Crystal & Symmetry & Case & Functional & Remark & Computed band gap [eV] & experiment \\
\hline
BaSrCa2O2Te2 & P3m1 & - & B3PW91 & - & 3.15 & - \\
RbFeS$_2$ & C2/c, No. 15 & - & r2SCAN0 & - & 3.65 & - \\
ordered WS$_{1.5}$Te$_{0.5}$ & Imm2, No. 44 & - & SCAN & - & 0.29 & - \\
TaFeRh2 & P4/mmm & - & DFT (LDA) & - & 0.00 & - \\
ZrMoSe3Te & P3m1 & +3% shear strain between [1-100] and [0001] & hybrid DFT (HSE06) & - & 0.00 & - \\
Rb2AuI & R-3m & - & DD-RSH-CAM & - & 4.38 & - \\
K2ZrRuO6 & Amm2 & - & DFT-PBEsol & - & 0.00 & - \\
Sn2PtSe6 & P-31m & +0.75% biaxial strain in the (0001) plane & rVV10 & - & 0.18 & - \\
α-SnS & - & +1% biaxial strain in the (100) plane & hybrid DFT (HSE06) & doubtful: the result may owe much to the strain of another method's geometry & 1.51 & unstrained SnS (Pnma): band gap 1.09 eV \\
SnGeO4 & Cmmm & - & PBEsol+SOC & - & 1.01 & - \\
ordered Hf$_{0.75}$Ti$_{0.25}$O$_2$ & C2/m, No. 12 & -2.4% biaxial strain in the (001) plane & DFT (LDA) & - & 2.62 & - \\
ordered MgS$_{0.4}$Te$_{0.6}$ & I$\bar{4}$m2, No. 119 & - & rMS-RPBEl & - & 2.76 & - \\
Mg$_4$HfGe$_3$O$_{12}$ & P$\bar{1}$, No. 2 & - & DFT (r2SCAN) & - & 4.09 & - \\
NbV2C & Cmcm & - & HSE12s & - & 0.00 & - \\
CsNaPdH$_2$ & I4mm, No. 107 & -0.75% biaxial strain in the (001) plane & HSE12s & - & 0.76 & - \\
VZrCN & R3m, No. 160 & - & hybrid DFT (HSE06) & - & 0.00 & - \\
Rb2CdF2Cl2 & I4/mmm & - & DFT (r2SCAN) & - & 4.45 & - \\
TaTiGe2Si2 & Amm2 & - & hybrid DFT (HSE06) & - & 0.00 & - \\
AgSO$_4$ & P$\bar{1}$, No. 2 & - & TM & - & 0.00 & - \\
AgGa$_2$AsTe$_2$ & I$\bar{4}$m2, No. 119 & on the lattice of AgIn2AsTe2 & DFT (r2SCAN) & - & 0.00 & - \\
ordered W$_{0.5}$Mo$_{0.5}$Si$_{1.75}$Ge$_{0.25}$ & I4mm, No. 107 & - & hybrid DFT (HSE06) & - & 0.00 & - \\
LuZnPO & R-3m & - & hybrid DFT (HSE06) & - & 1.78 & - \\
ZrPdAuZn & F$\bar{4}$3m, No. 216 & - & hybrid DFT (HSE06) & - & 0.00 & - \\
CdIn$_4$P$_4$Se & R3m, No. 160 & on the lattice of CdGa4P4Se & DFT (r2SCAN) & - & 1.61 & - \\